Computed values

[PBE] δ-Al3Ni2, (0001)-oriented surface, 4.9 Å thick layer: electronic density of states near the Fermi level (within about 0.2 eV) = 0.330 states/eV per atom
[PBE] monoclinic cobalt monogermanide (C2/m), (100)-oriented surface, 5.7 Å thick layer: electronic density of states near the Fermi level (within about 0.2 eV) = 0.830 states/eV per atom
[LDA] silver subfluoride (P-3m1), (10-10)-oriented surface, 5.0 Å thick layer: electronic density of states near the Fermi level (within about 0.2 eV) = 0.177 states/eV per atom
[r²SCAN] Al6NbTa (C2/m), (010)-oriented surface, 9.6 Å thick layer: electronic density of states near the Fermi level (within about 0.2 eV) = 0.383 states/eV per atom
[PBE] SnPtSe4 (C2/m): electronic density of states near the Fermi level (within about 0.2 eV) = 0.130 states/eV per atom
[PBEsol] C3Hf2Ti (P-3m1): electronic density of states near the Fermi level (within about 0.2 eV) = 0.147 states/eV per atom, G_H = 187.8 GPa, isotropic Young's modulus in the Voigt–Reuss–Hill (VRH) scheme = 454.8 GPa, C11 = 506.1 GPa, C12 = 133.4 GPa, C13 = 149.2 GPa
[r²SCAN] ThCu2Si2 (P4/nmm), (100) surface, 4.1 Å film (remark: doubtful): electronic density of states near the Fermi level (within about 0.2 eV) = 0.577 states/eV per atom
[LDA] TiMoC (I-4m2), (100) surface, 4.2 Å film: electronic density of states near the Fermi level (within about 0.2 eV) = 0.719 states/eV per atom
[PBEsol] MgZr3, (111) film, ~10 Å thick, outermost Mg replaced by Sc: electronic density of states near the Fermi level (within about 0.2 eV) = 1.246 states/eV per atom
[PBEsol] tellurium (Pm-3m): electronic density of states near the Fermi level (within about 0.2 eV) = 0.539 states/eV per atom, Fermi velocity averaged over the Fermi surface = 16.31 10⁵ m/s
[RPBE] TiCoSi (Pnma), (001) surface, 10.4 Å film: electronic density of states near the Fermi level (within about 0.2 eV) = 1.078 states/eV per atom
[PBE] HfNi3 (P6_3/mmc), (0001)-oriented surface, 8.6 Å thick layer (remark: doubtful): electronic density of states near the Fermi level (within about 0.2 eV) = 0.591 states/eV per atom